Calculations on a neutral missing gallium atom (site 3 of 6) in Ga6Al2P5As3 (Pm) (32-atom supercell, referenced to the pure elements) with TM (remark: doubtful: it includes the strain energy of another functional's geometry) yield a formation enthalpy of 3.4 eV.

With WC, we obtain for ordered HgSe0.5Te0.5 (110) (I-42d) (t_film = 9.0 Å) an ionization potential (IP) of 5.2 eV.

With PBEsol+DMFT, we obtain for a neutral N vacancy (next to 3 Hf and 3 Nb) in HfNb2VN4 (P3m1) (32-atom cell) a largest long-lived d-shell local moment in the paramagnetic state of 0.209 μ_B and a maximum short-time (τ = 0) d-shell moment of 1.737 μ_B.

With PBEsol, we obtain for CuAlSTe (Cc) an E_form of -0.5 eV/atom.

With r2SCAN, we obtain for neutral antisite nickel on the manganese sublattice (14-fold site) in Mn4Co5Ni (P4/mmm) (40-atom supercell, referenced to the pure elements) a formation enthalpy of 0.5 eV.

With HSE06, we obtain for HgBiAs (11-20) (P3m1) (t_film = 4.1 Å) (remark: doubtful: this k-mesh is coarse for a metal) a conduction band minimum below the vacuum level of 4.0 eV.

Calculations on In3Ag5 (Amm2) with r²SCAN+SOC yield an electronic density of states near the Fermi level (within about 0.4 eV) of 0.254 states/eV per atom.

With HSE06, we obtain for KN3 (11-20) (R-3m) (t_film = 4.1 Å) a calculated direct gap Eg,dir of 5.085 eV.

Calculations on a (100)-cut slab of Y2GaSi2 (thickness: approx. 8 Å, indexing: ordered cell, substitution: La for outermost Y) with HISS yield a WF of 2.9 eV.

With mBEEF, we obtain for NbRu2Fe (110) (P4/mmm) (t_film = 11.0 Å) an electronic density of states near the Fermi level (within about 0.2 eV) of 0.662 states/eV per atom, a spin polarisation near the Fermi level of -8.65 % and a largest local magnetic moment (spin contribution) of 3.358 μ_B.

With r²SCAN+rVV10, we obtain for sodium substituting for hafnium in HfS3 (P21/m) (1 of 8 replaced) a net spin magnetic moment per cell of 1 μ_B and a largest local magnetic moment (spin contribution) of 0.153 μ_B.

With PET-OMat-S (machine-learned potential), we obtain for Ru3CoRh2Al6 (Cmmm) an incompressibility of 188 GPa.

Calculations on the (100) surface of LaAg5Zn7 (C2) (13.7 Å film) with PBEsol yield a mean nearest-neighbor separation of 2.638 Å, a film thickness (nucleus to nucleus) of 13.69 Å and a shortest nearest-neighbor distance of 2.543 Å.

Calculations on RbCu2Br3 (Cmcm) with HSE06 yield a calculated max. energy gap near EF of 3.259 eV and a calculated gap between the highest occupied and lowest unoccupied levels of 3.259 eV.

Calculations on Ta5Co (100) (C2/m) (t_film = 14.4 Å) with N12 yield an electronic density of states near the Fermi level (within about 0.2 eV) of 1.105 states/eV per atom.

With PBEsol, we obtain for Ta3FeIr4 (Cmmm) a total magnetic moment per atom of 0.1 μ_B/atom.